Computed values

DFT (r2SCAN) run on nitrogen vacancy near the Al2SiO5/GaN(0001) interface, 6.2-Å depth in GaN relative to interface 2, (000-1) (N-polar) GaN face adjoining Al2SiO5, bonded to 4 Ga atoms (remark: one site in one model; the same calculation in HSE06 missed its lab check) finished: Et − Ev (+1/0), GaN = 2.32 eV
HISS run on an N dangling bond (backed by two Si) with O in place of the N near the interface of Si3N4 on the polar faces of GaN, 2.5 Å into the amorphous Si3N4 from interface 2, the N face, (000-1), of GaN against Si3N4 (remark: one site in one model; one charge is only metastable; its depth differs with its charge; the same calculation in HSE06 missed its lab check) finished: Et − Ev (0/-1), GaN = 4.31 eV, Et − Ev (0/-2), GaN = 4.20 eV
TASK run on interstitial O near the interface of Al2O3 on GaN(0001), 3.8 Å into the amorphous Al2O3 from interface 1, the Ga face, (0001), of GaN against Al2O3, bonded to 2 Al + 1 O at charge 0, bonded to 3 Al at charge -2 (remark: one site in one model; a metastable level in HSE06; the same calculation in HSE06 missed its lab check) finished: Et − Ev (0/-1), GaN = 0.58 eV, Et − Ev (-1/-2), GaN = 0.29 eV
DFT (r2SCAN) run on nitrogen vacancy near the HfO2/GaN(0001) interface, in GaN, 1.5 Å from interface 1 (GaN (0001), Ga face, against HfO2), 4 Ga neighbours (remark: one site in one model; the defect moves or rebonds away from this site; includes a wider rearrangement of the stack; not converged with the cell's size; the same calculation in HSE06 missed its lab check) finished: Et − Ev (+3/+1), GaN = 1.07 eV